Q: What does r2SCAN meta-GGA give for trigonal Ta₁₀Ga₆N [P3̄1m]?
A: The states at the Fermi level per eV per atom of its element (Ta 5d) is 0.47, the states at the Fermi level per eV per atom of its element (Ga 4s) is 0.006, the states at the Fermi level per eV per atom of its element (Ga 4p) is 0.063 and the states at the Fermi level per eV per atom of its element (N 2p) is 0.015.

Task: estimate the r2SCAN meta-GGA result for tetragonal V₅Re₄ [I4/mmm].
Answer: states at the Fermi level per eV per atom of its element (V 3d) 0.52 and states at the Fermi level per eV per atom of its element (Re 5d) 0.26